Calculations on ordered Ga0.2Al0.8N (I4/m, #87) (uniaxial [100] strain of -3%) with HSE yield a lattice constant c of 4.113 Å, a density of 4.944 g/cm³, a mean distance to the nearest neighbour of 1.965 Å, a shortest distance from Al to its first shell of neighbours of 1.947 Å, a longest distance from Al to its first shell of neighbours of 2.057 Å and a mean transverse strain of 0.858 %.
Calculations on CsNaMg2P2 (P4mm) with r²SCAN yield a volume of 27 Å³/atom.